| Crystal | Symmetry | Theory | Resistivity times mean free path along worst axis [×10⁻¹⁶ Ω m²] |
|---|---|---|---|
| Hf$_2$TiAs$_3$ | P-3m1 | r2SCAN | 20.9 |
| Fr$_2$Au$_2$Tl | C2/c | r2SCAN | 83.0 |